## diffusion of the Ir vacancy in bulk IrAl
RPBE results
remark: the same calculation in r2SCAN missed its lab check
migration energy: 4.24 eV

## amorphous oxide with a metal composition of In:Ga:Zn = 10:1:1, O atom (neighbours In at 2.16 Å (which has 6 O), In at 2.16 Å (6 O), In at 2.18 Å (6 O), In at 2.19 Å (5 O); 3.65 Å from the defect) at an O vacancy (charge +2; the missing O was bonded to 2 In and 1 Ga; nearest metals Ga at 2.1 Å, In at 2.4 Å, In at 2.4 Å, Zn at 2.9 Å and In at 3.5 Å)
r2SCAN with half a core hole results
remark: such values missed their lab check; a learned potential made the glass
oxygen K-edge absorption threshold shift ΔE relative to the same atom in the absence of the defect: -0.25 eV
centre-of-gravity shift of the O K-edge absorption spectrum with respect to the same atom in the defect-free cell: -0.03 eV

## free-standing BiOCl monolayer with an H adatom
r2SCAN+rVV10 results
remark: the same atoms are lower as another defect; such values missed their lab check
(0/1−) defect level above the top of the valence band: 1.69 eV
(0/1−) defect level below the bottom of the conduction band: 1.50 eV
vacuum-referenced (0/-1) charge transition level: -6.02 eV

## rhodium silicide (Pnma), rhenium diffusion via vacancies, on Rh's site, paired with a vacancy of Rh, axes b < a < c
optB86b-vdW on r2SCAN geometries results
remark: not checked against measurements; activation energies built on it missed their lab check
migration energy along [010]: 2.92 eV
upper estimate of the hopping barrier for two-dimensional migration within the (001) plane: 3.00 eV
upper-bound activation energy for migration in three dimensions: 3.68 eV
peak energy of the highest impurity–vacancy exchange step, measured from the most strongly bound impurity–vacancy pair: 2.92 eV

## reaction Ir(EtCp)(cod)* → Ir(cyclo[C(CHCH3)CHCHCHCH])(cod)* + H* on Ir(111) precovered with 5.6 CO per nm², 1.61 nm² cell, cod: 1,5-cyclooctadiene
RPBE//rev-vdW-DF2 results
remark: the barrier may be too high, as the path starts above the reactants' lowest state; only an estimate, as no saddle converged
change in apparent activation energy relative to the clean surface, both measured from the gas phase: 0.62 eV

## Si(111), with one Cl on each top Si atom, one impact of a neutral 25 eV Ar atom, incident along the normal, aimed at a point 0.1 Å from the highest Si atom, on a line that passes 0.10 Å from Cl 2.1 Å above the top and 0.10 Å from Si at the top, slab at 0 K, at the moment of the greatest force on the projectile
DFT-r2SCAN results
remark: not checked against measurements; one trajectory, not a mean
P.E. w.r.t. the resting slab and a non-interacting projectile: 13.63 eV

## otherwise clean GaP(110), reaction H* + H* → H2(g) (recombinative desorption) at two bonded surface atoms (Ga-H and P-H), 1.25 nm² cell
rev-vdW-DF2//r2SCAN+rVV10 results
remark: r2SCAN+rVV10 missed its lab check on barriers; a higher saddle may lie on the way; a state may be no true minimum
back-reaction barrier from the surface-bound products: 1.32 eV

## low-density amorphous InGaZnO4 (4.75 g/cm³), H atom (neighbours In at 1.79 Å (which has 4 O), In at 2.16 Å (5 O); nearest O at 2.80 and 2.82 Å) at an O vacancy holding one H (charge 0; as H on metal; the missing O was bonded to 2 In, 1 Ga and 1 Zn; nearest metals In at 1.9 Å, In at 2.5 Å, Zn at 2.6 Å, Ga at 2.9 Å and Zn at 3.4 Å)
DFT-r2SCAN results
remark: not checked against measurements; a learned potential made the glass; it may ionize in a larger cell; this form is never the stable one in HSE06
isotropic ¹H HFCC: 14.1 MHz
principal value of A(¹H) with the smallest magnitude: 13.3 MHz
second-strongest principal hyperfine coupling to the hydrogen-1 nucleus: 13.6 MHz
principal value of A(¹H) with the largest magnitude: 15.3 MHz

## baddeleyite-type hafnium oxide, defect pair of a vacancy on the oxygen sublattice and carbon on the oxygen site, on the O site with 4 Hf neighbours at a mean 2.20 Å and the O site with 3 Hf neighbours at a mean 2.08 Å, net spin 1 μB at charge +1 and 0 μB at charge 0
DFT-r2SCAN results
remark: one charge is never the lowest (negative U); such barriers missed their lab check, and real ones can be far lower
classical activation energy for electron capture at charge +1, from the CC diagram: 1.01 eV
nonradiative electron capture barrier in the Marcus approximation, charge state +1 before capture: 1.06 eV

## the reactant complex of the gas-phase ligand exchange InHCl2 + AlH3 → InH2Cl + AlH2Cl, singlet
PW6B95-D3(BJ)//ωB97X-D3(BJ) results
remark: not checked against measurements
relative enthalpy at 298 K (vs. separated reactants): -80.5 kJ/mol

## Rh(100) with adsorbed SiH2OC(CH3)(CHC(CH3)(O))
RPBE//rev-vdW-DF2 results
remark: the same calculation in rev-vdW-DF2 missed its lab check; some starts fell apart, so it may be short-lived
formation energy relative to CH4(g), H2O(g), SiH4(g) and H2(g): 5.11 eV

## interstitial H in amorphous In-Ga-Mg-O with an In:Ga:Mg atomic ratio of 1:1:1, 154-atom sample no. 2
DFT-HSE06 results
remark: a learned potential made the glass; the activation energy is too high, to judge by measurements on In-Ga-Zn oxides
macroscopic migration barrier, highest saddle on the easiest long-range path minus deepest-site energy, q = +1: 1.08 eV

## gas-phase ligand exchange Ti(N(CH3)2)3Cp + AlH3 → TiH(N(CH3)2)3 + AlH2Cp
ωB97X-D3(BJ) results
bond length r(Ti–C) (reactant 1, reacting bond): 2.39 angstrom
MBO of the reacting Ti–C bond in reactant 1: 1.74
net charge on the Ti atom in reactant 1 by Hirshfeld partitioning: 0.44 e
Al–H interatomic distance for the bond undergoing reaction in the second reactant: 1.59 angstrom
Mayer bond order in reactant 2 of the Al–H bond involved in the reaction: 0.95
Hirshfeld charge of the aluminum atom in the second reactant: 0.49 e

## tetragonal SrTiO3 (I4/mcm), Al on Ti's site next to F on O's site, charge 0, on the O site with 2 Ti at 1.96 Å and 4 Sr at 2.76 Å, atom: O with 1 Al at 1.91 Å, 1 Ti at 1.92 Å and 4 Sr at 2.72 to 2.82 Å, 1.9 Å from the defect
PBEsol ΔSCF on r2SCAN geometries results
remark: such values missed their lab check
O 1s core-level shift relative to the same site in the perfect crystal: 0.07 eV
O 1s binding energy minus its site-averaged value in the defect-free lattice: 0.07 eV

## 3C-silicon carbide, defect pair of a carbon antisite on the silicon site and aluminum on the silicon site, 3C polytype, charge -1, Cs symmetry, local vibrational mode: the 4th highest of 4, mostly of atoms other than the defect's C, in a phonon gap
DFT-r2SCAN results
remark: its lab check passed, but had no case like this
¹²C→¹³C isotope shift of the harmonic frequency for the defect's C atom: -2.1 1/cm

## zinc oxide, defect pair of lithium on the zinc site and silver on the zinc site, in its lowest form at each charge
DFT-r2SCAN results
remark: not checked against measurements
Ω_rel at q = 0: 2.7 Å³
slope of the defect formation energy versus biaxial strain in the (001) plane (tensile positive) for charge state 0: -44 meV/%
lowest slope of formation energy vs. tensile strain among defect orientations, uniaxial stress along [100], charge 0: -26 meV/%
maximum ∂E_form/∂ε over orientations, uniaxial tension along [100] with lateral relaxation, charge state 0: -4 meV/%

## AlN(0001) with 75% of the top-layer Al atoms terminated by OH and 25% by H2O, etch step *Al + *OH + HCl(g) + H2O(g) → *Al-Cl + H2O(g) + H2O(g) (HCl turning OH into H2O, with H2O as the proton's relay), 1.00 nm² cell
HSE06-D3(BJ)//r2SCAN+rVV10 results
remark: one edge is a state of the slab's back; other bonds change too; the polar slab has an unscreened field; the product has a lower form; the surface is metastable, as it has a lower form
calculated electronic gap of the thin product slab (surface states included, no gas-phase products present): 3.85 eV
highest occupied energy level of the slab relative to vacuum after the reaction step and removal of any gaseous product: -7.43 eV
lowest unoccupied energy level of the slab relative to vacuum after the reaction step and removal of any gaseous product: -3.58 eV

## interstitial H near the interface of HfO2 on In-terminated InAs(001), 1.8 Å into the InAs from interface 1, the upper cation-terminated (001) face of InAs against HfO2, bonded to 1 O at charge +1, bonded to 1 In at charge -1
DFT-HSE06 results
remark: one site in one model; one charge is only metastable; its depth differs with its charge; this method missed its lab check; includes rebonding
optical (vertical) defect level for charge 0 → +1, referenced to the valence band edge of InAs: 0.57 eV
structural relaxation energy after vertical charging, q = 0 to q = +1: 1.77 eV
mass-weighted structural difference between the equilibrium geometries in charge states +1 and 0: 15.0 amu^½ Å

## Cl:Si0.5Ge0.5(100)-(2×1) with both atoms of every dimer singly Cl-terminated, C atom (in C4H10AlO; bonded to H, O and 2 C) of reacted AlMe2(OiPr) (split into C4H10AlClO (with Cl from the slab, with no bond to the surface) and CH3 (on Ge)), coverage 0.82 per nm²
HSE06 ΔSCF on r2SCAN+rVV10 geometries results
remark: not checked against measurements; one random arrangement of the alloy; other products may be lower
ΔBE(C 1s) vs. C bonded to H, O and 2 C in AlMe2(OiPr)(g): -0.67 eV

## initially bare TiN(100), with N replaced by 2 O at 1.4 per nm², recoil ejection of TiO2 from the surface, kick along the outward normal to the group TiO2 as a whole with ligands that it shared with its neighbours, which has 4 Ti-N and 4 O-Ti bonds to the surface and whose Ti lies 1.65 Å below the highest atom, 0.71 nm² cell at 0 K
DFT-r2SCAN results
mean length of its Ti-N bonds to the surface before the kick: 2.28 angstrom
mean length of its O-Ti bonds to the surface before the kick: 2.20 angstrom
mean d_Ti-O within the group before the kick: 1.94 angstrom
total QTAIM charge of the group prior to recoil: -0.38 e
QTAIM charge of the kicked Ti atom prior to the kick: 1.96 e
mean Bader charge on the bonded N neighbors before the kick: -1.70 e

## beta-gallium oxide (C2/m), defect pair of silicon on the gallium site and beryllium on the gallium site, charge 0, at a 4-fold site of Ga, C1 symmetry, local vibrational mode: the highest of 4, mainly a stretch of O-Si
HSE06 at r2SCAN's lattice results
remark: its lab check passed, but had no case like this
harmonic vibrational wavenumber: 912 1/cm

## reaction Hf(cyclo[CCHCHCHCH])Cl* → Hf(cyclo[CCHCHCHCH])* + Cl* on Hf/N-terminated HfN(100)
harmonic transition-state theory on rev-vdW-DF2 results
remark: this method missed its lab check on barriers
log10 of the forward rate constant in s⁻¹ at 200 °C: -0.1
log10 of the forward rate constant in s⁻¹ at 300 °C: 2.2
log10 of the forward rate constant in s⁻¹ at 400 °C: 3.8
log10 of the reverse rate constant in s⁻¹ at 300 °C, per site at unit coverages: 9.9

## near-interface O vacancy in the nitrided SiO2/4H-SiC system on the polar (0001) and (000-1) faces, 2.3 Å into the amorphous SiO2 from interface 1, the Si face, (0001), of 4H-SiC against nitrided SiO2, total charge 0, reaction: among the atoms of Si-Si + HF, a step that breaks Si-Si and F-H and forms Si-H, Si-H and Si-F
RPBE results
remark: one path at one site in one model; a more direct path may be much lower; not checked against measurements
E_TS − E_IS: 1.68 eV
energy of the transition state relative to the final state: 1.19 eV

## amorphous In-Zn mixed oxide with a molar In-to-Zn ratio of 1:3, Zn atom (bonded to 4 O; 2.91 Å from the defect) at interstitial H (charge +1; as a hydroxyl; nearest metals Zn at 2.3 Å, Zn at 2.5 Å, In at 2.6 Å, In at 2.9 Å and Zn at 2.9 Å)
DFT-r2SCAN results
remark: such values missed their lab check; a learned potential made the glass; includes a lasting rearrangement of the glass; the sign means little, as η is near 1
⁶⁷Zn quadrupolar coupling constant C_Q: -17.5 MHz
asymmetry parameter of the nuclear quadrupole interaction: 0.98